Calculated properties

the reaction ring-C6* → chain-C6* on Si-terminated CoSi2(111), chain-C6: a chain of bare carbon atoms, ring-C6: a ring of bare carbon atoms | RPBE//rev-vdW-DF2 (remark: not checked against measurements; the surface itself rearranges) | reaction energy (each species adsorbed separately) -1.55 eV
an isolated pair of neutral Al and Ar atoms, lowest electronic state found, relative to the separate atoms | scalar-relativistic Hartree-Fock (remark: not checked against measurements) | interaction energy (2.6 Å apart) 0.577 eV | interaction energy (2.8 Å apart) 0.357 eV | interaction energy (3 Å apart) 0.218 eV | interaction energy (3.25 Å apart) 0.115 eV
α-quartz SiO2 (P3221), As on Si's site next to interstitial H, charge +1, spin 1/2, about C1 symmetry | PBEsol on HSE06 geometries (remark: this charge is never the stable one) | net spin on all the As atoms 0.36 electrons | net spin on all the H atoms 0.02 electrons | net spin on all the O atoms 0.60 electrons | net spin on all the Si atoms 0.01 electrons
loss of one H atom from adsorbed Si₂H₆ to the Mo(110) surface, leaving SiH₃SiH₂* and H*, at a chlorine precoverage of 8.9 atoms per nm², A = 1.12 nm² | harmonic transition-state theory on rev-vdW-DF2 (remark: this method missed its lab check on clean surfaces' barriers; the layer rearranges into a higher form than its reference, and a lower one may exist; the barrier may be far too high, as the top wasn't joined to the reactant; getting through the layer probably has a higher barrier; no saddle, as the path falls straight to the products) | log10 of the reaction probability per collision from the gas (300 °C, if the layer doesn't block it) -7.4
diamond cubic silicon, vanadium on a lattice site, charge -1, spin 1, about Td symmetry, nucleus: V with 4 Si at 2.44 to 2.45 Å, part of the defect and with the most spin | DD-PBE0 on HSE06 geometries (remark: transition-metal guests' couplings missed their lab check; the orbital term is left out, and may be large) | isotropic ⁵¹V hyperfine coupling a -26.4 MHz | axial ⁵¹V hyperfine coupling b (A∥ = a + 2b) 0.00 MHz
the gas-phase reaction CH3C(O)OH + cyclo[OSiH2OSiH2] → CH3C(O)OSiH2OSiH2OH, second reactant: a molecular model of a siloxane ring of two Si; surface modeled: silica | ωB97X-D3(BJ) | activation entropy at 298 K and 1 bar (from separated reactants, singlet path) -168.5 J/(mol K) | zero-point contribution to the activation enthalpy (from separated reactants, singlet path) 0.1 kJ/mol
monoclinic hafnium dioxide (P2₁/c, no. 14), C-Sr pair (CO–SrHf), charge +2, at a 3-fold site of O, C1 symmetry, local vibrational mode: the highest of 3, mainly a stretch of O-C | r²SCAN (remark: its lab check passed, but had no case like this) | harmonic wavenumber 1311 cm-1 | harmonic wavenumber (¹³C in place of ¹²C at the defect's C) 1280 cm-1 | harmonic wavenumber (¹⁸O in place of ¹⁶O at an O 1.30 Å from the defect's C) 1288 cm-1
the gas-phase dissociative electron attachment e⁻ + GaMe2(OCH2CF3) → GaMe(OCH2CF3) + CH3⁻ | ωB97M-V//ωB97X-D3(BJ) (remark: not checked against measurements) | thermochemical threshold energy at 0 K 3.19 eV
unmodified ZrO₂(1̄11) in the monoclinic phase, ordered monolayer of the thiol C4H10S (R-SH → RS* + H*, R = butyl, H* on a surface anion), packing density 2.25 molecules/nm², 1 per supercell | BEEF-vdW on rev-vdW-DF2 geometries (remark: this kind of calculation missed its lab check; such changes were mostly too negative) | change in work function on coating (the step in the vacuum level, with no band bending) -0.55 eV
adsorbed NH₂ on Pt(111) | rev-vdW-DF2 | net Bader charge on the adsorbate -0.12 e | work function change on adsorption (one adsorbate per 1.29 nm²) -0.51 eV | highest harmonic wavenumber of the adsorbate 3434 cm-1
A-type lanthanum(III) oxide, diffusion of O-site N via O vacancies, path: the lowest for long-range travel within one plane, charge -1 | DD-r²SCAN (remark: not checked against measurements) | migration barrier 1.90 eV
gas-phase DI channel e⁻ + MnBr₂ → 2e⁻ + MnBr⁺ + Br | PBE0-D3(BJ)//ωB97X-D3(BJ) (remark: not checked against measurements) | thermochemical threshold energy at 0 K 11.66 eV